First-principles data

compound	symmetry	case	method	result
rubidium platinum selenide (Rb₂Pt₃Se₄)	Fmmm, no. 69	element: Rb	PBEsol, harmonic	lowest zone-centre optic phonon wavenumber calculated with PBEsol (negative when imaginary) 48 cm^-1; highest zone-centre vibrational frequency in PBEsol neglecting LO–TO splitting 237 cm^-1; PBEsol-calculated frequency of the lowest-lying cell-doubling phonon (negative for an unstable mode) 14 cm^-1; PBEsol frequency of the most unstable phonon mode (negative, or 0 if no mode is unstable) 0 cm^-1; PBEsol highest phonon frequency ω_max 237 cm^-1; mean vibrational frequency calculated with the PBEsol functional 121 cm^-1
bismuth gallium oxide (BiGaO₃)	Cm, no. 8	-	PBEsol, harmonic	lowest zone-centre optic phonon wavenumber calculated with PBEsol (negative when imaginary) 73 cm^-1; highest zone-centre vibrational frequency in PBEsol neglecting LO–TO splitting 631 cm^-1; PBEsol-calculated frequency of the lowest-lying cell-doubling phonon (negative for an unstable mode) 2 cm^-1; PBEsol frequency of the most unstable phonon mode (negative, or 0 if no mode is unstable) 0 cm^-1; PBEsol highest phonon frequency ω_max 702 cm^-1; mean vibrational frequency calculated with the PBEsol functional 307 cm^-1
lanthanum thorium oxide (La₂ThO₅)	R-3m, no. 166	element: Th	PBEsol, harmonic	lowest zone-centre optic phonon wavenumber calculated with PBEsol (negative when imaginary) 86 cm^-1; highest zone-centre vibrational frequency in PBEsol neglecting LO–TO splitting 533 cm^-1; PBEsol-calculated frequency of the lowest-lying cell-doubling phonon (negative for an unstable mode) 43 cm^-1; PBEsol frequency of the most unstable phonon mode (negative, or 0 if no mode is unstable) 0 cm^-1; PBEsol highest phonon frequency ω_max 572 cm^-1; mean vibrational frequency calculated with the PBEsol functional 273 cm^-1
lutetium protactinium oxide (LuPaO₄)	I4₁/amd, no. 141	-	PBEsol, harmonic	lowest zone-centre optic phonon wavenumber calculated with PBEsol (negative when imaginary) 110 cm^-1; highest zone-centre vibrational frequency in PBEsol neglecting LO–TO splitting 663 cm^-1; PBEsol-calculated frequency of the lowest-lying cell-doubling phonon (negative for an unstable mode) 72 cm^-1; PBEsol frequency of the most unstable phonon mode (negative, or 0 if no mode is unstable) 0 cm^-1; PBEsol highest phonon frequency ω_max 663 cm^-1; mean vibrational frequency calculated with the PBEsol functional 320 cm^-1
strontium lutetium tantalum oxide (Sr₂LuTaO₆)	R-3, no. 148	-	PBEsol, harmonic	lowest zone-centre optic phonon wavenumber calculated with PBEsol (negative when imaginary) -33 cm^-1; highest zone-centre vibrational frequency in PBEsol neglecting LO–TO splitting 811 cm^-1; PBEsol-calculated frequency of the lowest-lying cell-doubling phonon (negative for an unstable mode) 51 cm^-1; PBEsol frequency of the most unstable phonon mode (negative, or 0 if no mode is unstable) -33 cm^-1; PBEsol highest phonon frequency ω_max 811 cm^-1
SrRh₂Cu₃ intermetallic	P6/mmm, no. 191	element: Sr	PBEsol, harmonic	lowest zone-centre optic phonon wavenumber calculated with PBEsol (negative when imaginary) 74 cm^-1; highest zone-centre vibrational frequency in PBEsol neglecting LO–TO splitting 278 cm^-1; PBEsol-calculated frequency of the lowest-lying cell-doubling phonon (negative for an unstable mode) 46 cm^-1; PBEsol frequency of the most unstable phonon mode (negative, or 0 if no mode is unstable) 0 cm^-1; PBEsol highest phonon frequency ω_max 293 cm^-1; mean vibrational frequency calculated with the PBEsol functional 155 cm^-1
holmium silver silicide (HoAg₂Si₂)	I4/mmm, no. 139	-	PBEsol, harmonic	lowest zone-centre optic phonon wavenumber calculated with PBEsol (negative when imaginary) 93 cm^-1; highest zone-centre vibrational frequency in PBEsol neglecting LO–TO splitting 496 cm^-1; PBEsol-calculated frequency of the lowest-lying cell-doubling phonon (negative for an unstable mode) 64 cm^-1; PBEsol frequency of the most unstable phonon mode (negative, or 0 if no mode is unstable) 0 cm^-1; PBEsol highest phonon frequency ω_max 496 cm^-1; mean vibrational frequency calculated with the PBEsol functional 182 cm^-1
radium barium silver phosphide (Ra₂BaAg₃P₃)	P-62m, no. 189	element: Ba	PBEsol, harmonic	lowest zone-centre optic phonon wavenumber calculated with PBEsol (negative when imaginary) 62 cm^-1; highest zone-centre vibrational frequency in PBEsol neglecting LO–TO splitting 291 cm^-1; PBEsol-calculated frequency of the lowest-lying cell-doubling phonon (negative for an unstable mode) 43 cm^-1; PBEsol frequency of the most unstable phonon mode (negative, or 0 if no mode is unstable) 0 cm^-1; PBEsol highest phonon frequency ω_max 291 cm^-1; mean vibrational frequency calculated with the PBEsol functional 125 cm^-1
Ca2BiF7	I4/mmm	-	PBEsol, harmonic	lowest zone-centre optic phonon wavenumber calculated with PBEsol (negative when imaginary) -140 cm^-1; highest zone-centre vibrational frequency in PBEsol neglecting LO–TO splitting 429 cm^-1; PBEsol-calculated frequency of the lowest-lying cell-doubling phonon (negative for an unstable mode) -145 cm^-1; PBEsol frequency of the most unstable phonon mode (negative, or 0 if no mode is unstable) -145 cm^-1; PBEsol highest phonon frequency ω_max 462 cm^-1
lead thorium oxide (Pb₂Th₅O₁₂)	C2/m, no. 12	-	PBEsol, harmonic	lowest zone-centre optic phonon wavenumber calculated with PBEsol (negative when imaginary) 48 cm^-1; highest zone-centre vibrational frequency in PBEsol neglecting LO–TO splitting 590 cm^-1; PBEsol-calculated frequency of the lowest-lying cell-doubling phonon (negative for an unstable mode) 21 cm^-1; PBEsol frequency of the most unstable phonon mode (negative, or 0 if no mode is unstable) 0 cm^-1; PBEsol highest phonon frequency ω_max 591 cm^-1; mean vibrational frequency calculated with the PBEsol functional 281 cm^-1
zircon-type thorium germanate	-	element: Th	PBEsol, harmonic	lowest zone-centre optic phonon wavenumber calculated with PBEsol (negative when imaginary) 102 cm^-1; highest zone-centre vibrational frequency in PBEsol neglecting LO–TO splitting 803 cm^-1; PBEsol-calculated frequency of the lowest-lying cell-doubling phonon (negative for an unstable mode) 44 cm^-1; PBEsol frequency of the most unstable phonon mode (negative, or 0 if no mode is unstable) 0 cm^-1; PBEsol highest phonon frequency ω_max 831 cm^-1; mean vibrational frequency calculated with the PBEsol functional 347 cm^-1
lithium silicide (Li₃Si)	P6₃/mmc, no. 194	-	PBEsol, harmonic	lowest zone-centre optic phonon wavenumber calculated with PBEsol (negative when imaginary) 84 cm^-1; highest zone-centre vibrational frequency in PBEsol neglecting LO–TO splitting 439 cm^-1; PBEsol-calculated frequency of the lowest-lying cell-doubling phonon (negative for an unstable mode) -112 cm^-1; PBEsol frequency of the most unstable phonon mode (negative, or 0 if no mode is unstable) -112 cm^-1; PBEsol highest phonon frequency ω_max 456 cm^-1